Ca2AuIn8 (P4/mmm) by r2SCAN → hyperbolic bandwidth 0.00 eV, average interband dielectric loss factor ε″ over the 800–2500 nm band 63